{"compound": "Pb4Sn3SeTe6", "space_group": "C2/m", "method": "PET-OMat-S (machine-learned potential)", "lowest optical phonon frequency at Γ (imaginary shown as negative) [cm⁻¹]": -72.76}
{"compound": "Ag2Au6Mn", "space_group": "C2/m", "system": "-2.4% (100) biaxial strain", "method": "r2SCAN", "maximum first-shell Ag–neighbour separation r_max [Å]": 3.039, "strain perpendicular to the (100) plane [%]": 3.627}
{"compound": "GaAlCu3NiHf2", "space_group": "P3m1", "system": "under biaxial strain of +2.25% in the (0001) plane, other dimensions fixed", "method": "PET-OMat-S (machine-learned potential)", "E(ε) − E(0) [meV/atom]": 14.27, "mean biaxial stress (tension positive) [GPa]": 6.444}
{"compound": "AgCu3Pt4As8", "space_group": "P-3m1", "method": "r2SCAN", "crystallographic density D_x [g/cm³]": 9.853, "average nearest-neighbor distance [Å]": 2.576, "cell length a [Å]": 7.824, "lattice constant c [Å]": 5.335, "As-site bond length averaged over the 6 nearest neighbours [Å]": 2.625}
{"compound": "Zr2Hf2C2SeS", "space_group": "P-6m2", "system": "P-6m2 chemical order, 32% hetero-pairs", "method": "r2SCAN", "atomic volume [Å³ per atom]": 15.7}
{"compound": "Mn3Si", "space_group": "P63/mmc", "method": "PBEsol", "remark": "not the ground state; without LO-TO splitting", "highest-frequency Γ mode without LO–TO splitting [cm⁻¹]": 387}
{"compound": "ordered Sn0.1875Ge0.75Si0.0625", "space_group": "R3m", "system": "+0.8% (0001) biaxial strain", "method": "SevenNet-l3i5 (machine-learned potential)", "atomic volume [Å³ per atom]": 25.7}
{"compound": "AlInPAs", "space_group": "Pmm2", "system": "[001] axis strained uniaxially by +3%", "method": "GW (G0W0 from LDA)", "calculated smallest direct gap [eV]": 1.337}
{"compound": "CuNiLa2", "space_group": "Amm2", "method": "OFR2", "average DOS within approximately ±0.2 eV of the Fermi level [states/eV per atom]": 0.993, "⟨v_F⟩ [10⁵ m/s]": 3.099}
{"compound": "A15 InNb3", "system": "-1% (001) biaxial strain", "method": "LDA", "average DOS within approximately ±0.2 eV of the Fermi level [states/eV per atom]": 1.581}
{"compound": "CdAg2Cl4", "space_group": "C2/m", "system": "lattice parameters set to K2CdCl4 values", "method": "PBEsol+D3(BJ)", "electron effective mass m* [m0]": 0.42}
{"compound": "Al5IrFe4", "space_group": "P4/mmm", "method": "PBEsol", "cell length a [Å]": 2.883, "lattice constant c [Å]": 14.31, "crystallographic density D_x [g/cm³]": 7.683, "average nearest-neighbor distance [Å]": 2.479, "shortest bond length from Al to its first coordination sphere [Å]": 2.462, "maximum first-shell Al–neighbour separation r_max [Å]": 3.149}
{"compound": "3R-MoSe2", "system": "[0001] axis strained uniaxially by -2%", "method": "PET-OMat-S+D3(BJ) (machine-learned potential)", "atomic volume [Å³ per atom]": 19.4}
{"compound": "TlKC2O6", "space_group": "R-3", "method": "r2SCAN", "atomic volume [Å³ per atom]": 13.9}
{"compound": "ScPt2Cu", "space_group": "P4/mmm", "method": "PET-OMAD-S (machine-learned potential)", "lowest optical phonon frequency at Γ (imaginary shown as negative) [cm⁻¹]": 114.0}
{"compound": "Au3Mn2", "space_group": "I4/mmm", "method": "MACE-MPA-0 (machine-learned potential)", "lowest optical phonon frequency at Γ (imaginary shown as negative) [cm⁻¹]": 56.35}
{"compound": "LaEuMn2O6", "space_group": "P4/mmm", "method": "PBEsol", "E_f [eV per atom]": -2.62}
{"compound": "FeCo", "space_group": "C2/m", "method": "LDA", "remark": "doubtful: it includes the strain energy of another functional's geometry", "E_f [eV per atom]": -0.03}
{"compound": "Cd2TeCl2", "space_group": "P-3m1", "method": "r2SCAN+rVV10", "E_f [eV per atom]": -0.93}
{"compound": "TiIrCoCu", "space_group": "Pmmm", "method": "BLYP", "average DOS within approximately ±0.2 eV of the Fermi level [states/eV per atom]": 0.704, "⟨v_F⟩ [10⁵ m/s]": 2.577, "electron spin polarization in an energy window around E_F [%]": -69.43, "largest atomic spin magnetic moment [μB]": 0.701}
{"compound": "VTiHfTe6", "space_group": "P3m1", "method": "TM", "total magnetic moment per atom [μB/atom]": 0.14}
{"compound": "Sn3AgAu3", "space_group": "Cm", "system": "-0.5% (100) biaxial strain", "method": "LDA", "average DOS within approximately ±0.2 eV of the Fermi level [states/eV per atom]": 0.378}
{"compound": "C8H14O4", "space_group": "P1", "system": "at 1 GPa", "method": "HSE06+D3(BJ)", "calculated smallest direct gap [eV]": 6.902, "direction-averaged hole mass m_h (harmonic mean) [m0]": 2.686}
{"compound": "La3Rh4Ge4", "space_group": "Immm", "system": "+3% biaxial strain in the (001) plane", "method": "AM05", "average DOS within approximately ±0.4 eV of the Fermi level [states/eV per atom]": 0.672}